compound; space group; theory; remark; theoretical bandgap [eV]; measured
Mg2Ge3O8; C2/m; DFT-HSE06; -; 5.32; -
pyrite-type CdS2; -; DFT-HSE06; -; 2.20; -
huntite-type PrAl3(BO3)4; -; DFT-HSE06; 4f levels left out; 7.06; -
Cd3Se2S; Cc; DFT-HSE06; -; 1.69; -
Sc2Ni2In; P4/mbm, tetragonal; DFT-r2SCAN; -; 0.00; -
Cu2CoB2O6; P21/c, monoclinic; r2SCAN+U; -; 1.65; -
GeAs4O12; Pbcn, orthorhombic; HSEsol; -; 4.57; -
TlNbCl6; C2/c; DFT-HSE06; -; 3.17; -
MgSiO3; Pbcn, orthorhombic; DD-r2SCANH; -; 8.93; MgSiO3 (enstatite, Pbca): band gap = 8.8 eV (300 K, normal-incidence specular reflectance)
Ag3Ta7O19; P63/m, hexagonal; DFT-HSE06; -; 3.14; -
LiMnHfSe4; Imma, orthorhombic; DFT-HSE06; -; 0.48; -
LiTmSiO4; Pnma, orthorhombic; r2SCAN+rVV10; 4f levels left out; 5.57; -
PbSn3Se4; Pm, monoclinic; DFT-HSE06; -; 1.02; -
KNa2AgO2; Pnnm, orthorhombic; DFT-HSE06; -; 3.16; -
SrMg2Ga2N4; Cm, monoclinic; DFT-HSE06; -; 2.99; -
CdAl4As4Se; Imm2, orthorhombic; DFT-r2SCAN; -; 2.05; -